Computed values

| Formula | System | Functional | Remark | Result |
|---|---|---|---|---|
| the reaction CH2CHCO* → CH2CCO* + H* on Rh(111) | - | harmonic transition-state theory on RPBE//rev-vdW-DF2 | - | log10 of the forward rate constant in s⁻¹ (200 °C) 7.5; log10 of the forward rate constant in s⁻¹ (300 °C) 8.7; log10 of the forward rate constant in s⁻¹ (400 °C) 9.5; log10 of the backward rate constant in s⁻¹ (300 °C, per site at unit coverages) 7.4 |
| the reaction CH2CHCHC* → CHCHCHC* + H* on Mo(110) | - | harmonic transition-state theory on RPBE//rev-vdW-DF2 | - | log10 of the forward rate constant in s⁻¹ (200 °C) 10.6; log10 of the forward rate constant in s⁻¹ (300 °C) 11.1; log10 of the forward rate constant in s⁻¹ (400 °C) 11.5; log10 of the backward rate constant in s⁻¹ (300 °C, per site at unit coverages) 5.0 |
| reaction Ru(CH2CHCHCH2)(PhEt)* → Ru(PhEt)* + CH2CHCHCH2* on Ru(0001) | PhEt: ethylbenzene | harmonic transition-state theory on RPBE//rev-vdW-DF2 | DFT didn't follow the whole path | log10 of the forward rate constant in s⁻¹ (200 °C) 4.1; log10 of the forward rate constant in s⁻¹ (300 °C) 5.6; log10 of the forward rate constant in s⁻¹ (400 °C) 6.6; log10 of the backward rate constant in s⁻¹ (300 °C, per site at unit coverages) -6.6; log10 of the reaction probability per collision from the gas (300 °C) -9.0 |
| dissociation of adsorbed SiClF<sub>3</sub> into adsorbed SiF<sub>3</sub> and Cl on Mo/Si-terminated tetragonal MoSi<sub>2</sub>(110) | - | harmonic transition-state theory on optB88-vdW//rev-vdW-DF2 | the same calculation in rev-vdW-DF2 missed its lab check on barriers | log10 of the forward rate constant in s⁻¹ (200 °C) 8.5; log10 of the forward rate constant in s⁻¹ (300 °C) 9.2; log10 of the forward rate constant in s⁻¹ (400 °C) 9.6; log10 of the backward rate constant in s⁻¹ (300 °C, per site at unit coverages) -2.1; log10 of the reaction probability per collision from the gas (300 °C) -2.5 |
| the reaction SiHBr3* → SiHBr2* + Br* on Si-terminated TiSi(210) (axes b < c < a) | - | harmonic transition-state theory on rev-vdW-DF2 | this method missed its lab check on barriers; it probably has a faster way to split | log10 of the forward rate constant in s⁻¹ (200 °C) 10.9; log10 of the forward rate constant in s⁻¹ (300 °C) 11.2; log10 of the forward rate constant in s⁻¹ (400 °C) 11.4; log10 of the backward rate constant in s⁻¹ (300 °C, per site at unit coverages) 4.8; log10 of the reaction probability per collision from the gas (300 °C) 0.0 |
| the reaction CH3C(CH)CH3* → CH3C(C)CH3* + H* on Ir(111) | - | harmonic transition-state theory on optB88-vdW//rev-vdW-DF2 | the same calculation in rev-vdW-DF2 missed its lab check on barriers | log10 of the forward rate constant in s⁻¹ (200 °C) 13.0; log10 of the forward rate constant in s⁻¹ (300 °C) 13.1; log10 of the forward rate constant in s⁻¹ (400 °C) 13.1; log10 of the backward rate constant in s⁻¹ (300 °C, per site at unit coverages) 7.0 |
| SiH<sub>2</sub>CH<sub>3</sub>(ads) → CH<sub>3</sub>(ads) + SiH<sub>2</sub>(ads) on C54-phase TiSi<sub>2</sub>(111) with Si termination | - | harmonic transition-state theory on RPBE//rev-vdW-DF2 | - | log10 of the forward rate constant in s⁻¹ (200 °C) 3.9; log10 of the forward rate constant in s⁻¹ (300 °C) 5.5; log10 of the forward rate constant in s⁻¹ (400 °C) 6.6; log10 of the backward rate constant in s⁻¹ (300 °C, per site at unit coverages) 8.4 |
| the reaction AlF* → Al* + F* on Al/Ni-terminated NiAl(110) | - | harmonic transition-state theory on RPBE//rev-vdW-DF2 | - | log10 of the forward rate constant in s⁻¹ (200 °C) -2.7; log10 of the forward rate constant in s⁻¹ (300 °C) 0.0; log10 of the forward rate constant in s⁻¹ (400 °C) 1.9; log10 of the backward rate constant in s⁻¹ (300 °C, per site at unit coverages) 12.2; log10 of the reaction probability per collision from the gas (300 °C) -0.1 |
| surface reaction HF(ads) → F(ads) + H(ads) on Al-terminated Al<sub>3</sub>Ti(110) | - | harmonic transition-state theory on RPBE//rev-vdW-DF2 | - | log10 of the forward rate constant in s⁻¹ (200 °C) 9.2; log10 of the forward rate constant in s⁻¹ (300 °C) 9.5; log10 of the forward rate constant in s⁻¹ (400 °C) 9.7; log10 of the backward rate constant in s⁻¹ (300 °C, per site at unit coverages) 1.6; log10 of the reaction probability per collision from the gas (300 °C) -2.8 |